DFT results

Compound; Case; Method; Remark; Thermochemical reaction threshold ΔE(0 K) [eV]
gas-phase dissociative ionization e⁻ + Nb(NtBu)(NEt2)3 → Nb(NtBu)(NEt2)2 + NEt2⁺ (rearranged) + 2 e⁻; -; ωB97M-V//ωB97X-D3(BJ); not checked against measurements; 8.65
electron-attachment-induced fragmentation of vapor-phase NbOCl2 into NbOCl⁻ and neutral Cl; -; r2SCAN-D4//ωB97X-D3(BJ); not checked against measurements; 3.25
gas-phase electron-impact dissociative ionization e + Mo(O)H → MoH⁺ + O + 2e; -; B2GP-PLYP-D3(BJ)//ωB97X-D3(BJ); not checked against measurements; 13.63
ionizing collision of an electron with a free MnF molecule yielding Mn + F⁺ + 2e; -; PBE0-D3(BJ)//ωB97X-D3(BJ); not checked against measurements; 22.17
F⁻ production by DEA to gas-phase HfF2(OH)2 with HfF(OH)2 as the neutral fragment; -; B2GP-PLYP-D3(BJ)//ωB97X-D3(BJ); not checked against measurements; 3.57
the gas-phase dissociative ionization e⁻ + InMe2(OtBu) → InMe(OtBu) + CH3⁺ + 2 e⁻; -; ωB97M-V//ωB97X-D3(BJ); not checked against measurements; 12.41
Cl⁺ fragment ion production via e⁻ + RhH2Cl → RhH2 + Cl⁺ + 2e⁻ in the gas phase; -; CCSD(T)//ωB97X-D3(BJ); "not checked against measurements; a species has a lower, rearranged form"; 16.05
O⁻ production by DEA to gas-phase SO2F2 with SOF2 as the neutral fragment; -; PBE0-D3(BJ)//ωB97X-D3(BJ); not checked against measurements; 2.81
gas-phase DEA channel GaCl3(thf) + e⁻ → GaCl2(thf)⁻ (weakly bound fragment complex) + Cl; thf: tetrahydrofuran; ωB97M-V//ωB97X-D3(BJ); not checked against measurements; 1.86
gas-phase dissociative ionization e⁻ + Ti(OiPr)2 → Ti(OiPr)⁺ + OiPr + 2 e⁻; -; ωB97M-V//ωB97X-D3(BJ); not checked against measurements; 10.88
gas-phase dissociative ionization e⁻ + TaF5(OMe2) → TaF5⁺ + Me2O + 2 e⁻; -; r2SCAN-D4//ωB97X-D3(BJ); not checked against measurements; 14.40
gas-phase dissociative electron attachment e⁻ + IrCp2 → IrCp⁻ + Cp; -; PBE0-D3(BJ)//ωB97X-D3(BJ); not checked against measurements; 3.46